Calculated properties

[r2SCAN] ordered Hf0.5Ti0.5Si (space group Pmc2_1), (0 1 0) slab, film 5.1 angstroms in thickness (remark: doubtful: it includes the strain energy of another functional's geometry): γ_surf = 2.5 J/m2
[LDA] RuCoAl2 (space group P4/mmm), (1 1 0) slab, film 4.1 angstroms in thickness (remark: doubtful: it includes the strain energy of another functional's geometry): γ_surf = 2.7 J/m2
[LDA] CuPt-ordered Ga0.5Al0.5As (space group R3m), (11-20) slab, film 8.0 angstroms in thickness (remark: doubtful: it includes the strain energy of another functional's geometry): γ_surf = 0.9 J/m2
[PBEsol] vacancy-ordered double perovskite cesium hexabromostannate(IV), (1 1 1) slab, film 12.5 angstroms in thickness: γ_surf = 0.1 J/m2
[LDA] ZrSi2 (space group Cmcm), (001) surface, 9.2 Å film (remark: doubtful: it includes the strain energy of another functional's geometry): γ_surf = 1.8 J/m2
[LDA] InGaNAs (space group P3m1), (11-20) slab, film 5.6 angstroms in thickness (remark: doubtful: it includes the strain energy of another functional's geometry): γ_surf = 0.4 J/m2
[r2SCAN] TiZrCN (space group P4/mmm), (1 1 0) slab, film 6.7 angstroms in thickness: γ_surf = 1.3 J/m2
[SevenNet-l3i5 (machine-learned potential)] Ru2CoSn (space group Fm-3m), (1 1 0) slab, film 4.4 angstroms in thickness: γ_surf = 1.5 J/m2
[PBEsol] rock salt barium monotelluride, (1 1 0) slab, film 22.6 angstroms in thickness (remark: doubtful: it includes the strain energy of another functional's geometry): γ_surf = 0.6 J/m2
[PBE] SiGeO4 (space group Cmmm), (010) surface, 15.5 Å film: γ_surf = 0.9 J/m2
[LDA] GaSnTe2 (space group P4/mmm), (110) surface, 15.2 Å film (remark: doubtful: it includes the strain energy of another functional's geometry): γ_surf = 0.3 J/m2
[PBE+D3(BJ)] Li2Sr2CTe (space group Pmn2_1), (1 0 0) slab, film 6.2 angstroms in thickness (remark: doubtful: it includes the strain energy of another functional's geometry): γ_surf = 0.5 J/m2
[PBE] Li2AuP (space group P63/mmc), (0001) surface, 15.6 Å film: γ_surf = 0.4 J/m2
[PBEsol] boron nitride (BN) (space group F-43m), (1 1 0) slab, film 6.4 angstroms in thickness (remark: doubtful: it includes the strain energy of another functional's geometry): γ_surf = 3.2 J/m2
[r2SCAN] L10 PdZn, (1 0 1) slab, film 8.9 angstroms in thickness (remark: doubtful: it includes the strain energy of another functional's geometry): γ_surf = 1.3 J/m2
[AM05] Al3P2As (space group P3m1), (11-20) surface, 9.9 Å film (remark: doubtful: it includes the strain energy of another functional's geometry): γ_surf = 0.9 J/m2
[optB86b-vdW] NbWC2 (space group P4/mmm), (1 1 0) slab, film 8.8 angstroms in thickness (remark: doubtful: it includes the strain energy of another functional's geometry): γ_surf = 1.6 J/m2
[r2SCAN] ZrTiNbN3 (space group Imm2), (0 1 0) slab, film 4.4 angstroms in thickness: γ_surf = 1.4 J/m2
[MACE-MPA-0 (machine-learned potential)] Ir2ZnB2 (space group I4/mmm), (1 0 1) slab, film 11.5 angstroms in thickness: γ_surf = 1.9 J/m2
[PET-OMAD-S (machine-learned potential)] chalcopyrite silver gallium disulfide, (1 1 0) slab, film 6.1 angstroms in thickness: γ_surf = 0.4 J/m2
[r2SCAN] TaSi3C2Ge2 (space group P3m1), (11-20) surface, 5.1 Å film (remark: doubtful: it includes the strain energy of another functional's geometry): γ_surf = 0.9 J/m2
[PBEsol] AuCu2Sn (space group Cmcm), (110) surface, 10.0 Å film: γ_surf = 0.8 J/m2
[PBEsol] copper germanium selenide (Cu2GeSe3) (space group Cc), (0 1 0) slab, film 17.6 angstroms in thickness: γ_surf = 0.4 J/m2
[rSCAN] hcp Sc (space group P63/mmc), (0001) surface, 20.3 Å film (remark: doubtful: it includes the strain energy of another functional's geometry): γ_surf = 1.3 J/m2
[LDA] ordered Sn0.5Ge0.5 (space group P6_3/mmc), (10-10) slab, film 17.8 angstroms in thickness (remark: doubtful: it includes the strain energy of another functional's geometry): γ_surf = 0.5 J/m2
[SevenNet-l3i5 (machine-learned potential)] B27 iron monoboride, (0 0 1) slab, film 7.9 angstroms in thickness: γ_surf = 2.6 J/m2
[PET-OMat-S (machine-learned potential)] orthorhombic copper(II) sulphide, (0 0 1) slab, film 21.9 angstroms in thickness: γ_surf = 0.6 J/m2
[PBEsol] fluorite-type cobalt disilicide (space group Fm-3m), (1 1 0) slab, film 9.4 angstroms in thickness: γ_surf = 2.0 J/m2
[MACE-MPA-0 (machine-learned potential)] Pt2AgCu4Al3 (space group Cm), (0 1 0) slab, film 6.3 angstroms in thickness: γ_surf = 1.1 J/m2
[PBEsol] PdNiSi2 (space group P2_1/m), (0 1 0) slab, film 5.1 angstroms in thickness: γ_surf = 1.7 J/m2
[MACE-MPA-0 (machine-learned potential)] PdNiBi2 (space group P-3m1), (11-20) slab, film 6.3 angstroms in thickness: γ_surf = 0.7 J/m2
[PBEsol] InAl2N2P (space group P3m1), (11-20) slab, film 6.9 angstroms in thickness: γ_surf = 0.9 J/m2